Compound	Symmetry	Case	Theory	Remark	Result
CdZn5SeTe5	P3m1	Sb substituting for Se, 1 in 4	PET-OMat-S (machine-learned potential)	-	substitution energy 1.86 eV
CoNi2Zn	R-3m	(11-20) surface, 3.8 Å film	DFT-r2SCAN	-	magnetic moment 0.82 μB/atom
orthorhombic Sr2CuO3	#71	palladium-for-copper substitution, 1-in-5 replacement	DFT-PBEsol	-	cell parameter a 3.491 Å; unit-cell edge length b 3.919 Å; lattice parameter c 12.53 Å; average nearest-neighbor distance at the 4-coordinate dopant site 2.025 Å; volumetric strain based on volume per atom 0.732 %
rhombohedral YIn3Te4	#166	neutral vacancy on the indium sublattice (site 2 of 2), 32-atom supercell	DFT-r2SCAN	-	average DOS within approximately ±0.4 eV of the Fermi level 0.197 states/eV per atom
tetragonal Mn4FeNi5	#123	(1 0 1) face, 10.7 Å thick	r2SCAN+rVV10	doubtful: it includes the strain energy of another functional's geometry	γ_surf 2.46 J m-2
CaBiO2I	I4mm	(100) surface, 6.0 Å film	r2SCAN+D3(BJ)	-	electron affinity (EA) 3.42 eV
orthorhombic Ni5In3	#65	-	MACE-MPA-0 (machine-learned potential)	-	V/N 14.4 A^3/atom
tetragonal Zr2VAuN	#123	chromium-for-vanadium substitution, 12.5% Cr doping	DFT-r2SCAN	doubtful	average DOS within approximately ±0.4 eV of the Fermi level 0.478 states/eV per atom; electron spin polarization in an energy window around E_F 5.71 %; net spin magnetisation per cell 0.990 μ_B; highest spin moment of any atom 2.751 μ_B
Ti8CuNi2Pt	I4/mmm	-	DFT-r2SCAN	-	bulk modulus B 152 GPa
monoclinic Sr4PSbI2	#10	germanium-for-antimony substitution, 1-in-4 replacement	r2SCAN+D3(BJ)-ATM	-	net spin magnetisation per cell 1 μ_B; highest spin moment of any atom 0.461 μ_B
monoclinic Li8TeSe3O16	#3	neutral vacancy on the lithium sublattice (site 2 of 5), 28-atom supercell	DFT-HSE06	-	average outward displacement of the defect's nearest neighbors 0.060 Å; greatest distance moved by any host atom 0.165 Å
orthorhombic PtSi	#62	lithium-for-platinum substitution, 1-in-16 replacement	DFT-PBEsol	-	substitution energy 1.02 eV
trigonal InAlNSb	#156	(11-20) face, 3.9 Å thick	DFT-r2SCAN	-	γ_surf 0.20 J m-2
In5Sn2Bi4	P2/m	neutral In vacancy (site 3 of 3), 33-atom cell, from the pure elements	MACE-MPA-0 (machine-learned potential)	-	defect formation enthalpy ΔH_f 0.16 eV
Ca2Ir2GaAl	C2/c	(001) surface, 8.3 Å film	r2SCAN+D3(BJ)+SOC	doubtful: it includes the strain energy of another functional's geometry	γ_surf 1.46 J m-2
tetragonal Hf4VGa3	#140	(1 0 0) face, 10.4 Å thick	DFT-PBEsol	-	γ_surf 2.12 J m-2
orthorhombic Cd4HgS4Te	#44	(1 0 0) face, 8.5 Å thick	DFT-PBEsol	-	electron affinity (EA) 4.42 eV
trigonal InSnSb	#156	(11-20) face, 6.4 Å thick	DFT-r2SCAN	-	mean NN distance 2.946 Å; film thickness (nucleus to nucleus) 4.568 Å; shortest nearest-neighbor distance 2.900 Å
CuIn2Se3Cl	P1	neutral Cl vacancy, 35-atom cell	DFT (LDA)	doubtful: the moment doesn't fit the electron count, so bands are partly filled on this k-mesh	calculated largest E_g near the Fermi energy 0.785 eV; calculated gap between the highest occupied and lowest unoccupied levels 0.000 eV
cubic MgZrCo2	#225	(1 1 0) face, 6.5 Å thick	DFT-HSE06	-	work function Φ 3.92 eV
tetragonal SrAgIn2Sn	#107	-	DFT-PBEsol	without LO-TO splitting	highest-frequency Γ mode without LO–TO splitting 177 1/cm
AgNCO	P21/m	S substituting for O, 1 in 8	SCAN+rVV10	-	calculated largest E_g near the Fermi energy 1.705 eV; calculated gap between the highest occupied and lowest unoccupied levels 1.705 eV
RbLaS2	R-3m	(11-20) surface, 8.5 Å film	DFT-HSE06	-	γ_surf 0.60 J m-2
inverse spinel Mg2TiO4	#74	neutral vacancy on the magnesium sublattice (4-fold site), 28-atom supercell	DFT-r2SCAN	-	net spin magnetisation per cell 2 μ_B; highest spin moment of any atom 0.472 μ_B
CsMgTlCl6	P312	(11-20) surface, 13.3 Å film	DFT-r2SCAN	-	γ_surf 0.17 J m-2
BaIn2Ga	Amm2	(010) surface, 5.0 Å film	r2SCAN+SOC	-	work function Φ 3.32 eV
Ta3Os	P4/mmm	-	DFT-PBEsol	-	V/N 16.6 A^3/atom
rhombohedral Cs2K2CdP2	#166	neutral potassium-on-cesium antisite, 49-atom supercell, elemental reference states	DFT-HSE06	-	defect formation enthalpy ΔH_f 0.02 eV
Cs3RbLi4Si2O8	P1	-	DFT-r2SCAN	-	Rb2Li2SiO4–Cs2Li2SiO4 mixing energy (P-1 endmembers as reference) 0.099 meV per atom
tetragonal BeZnTe2	#122	-	DFT-PBEsol	-	frequency of the lowest Γ-point optical mode (negative values denote imaginary frequencies) 66.05 1/cm
monoclinic Zr2PtGeSi	#12	-	DFT-PBEsol	-	V/N 17.1 A^3/atom
rhombohedral LaFe	#166	(11-20) face, 5.9 Å thick	HSEsol	doubtful	work function Φ 2.81 eV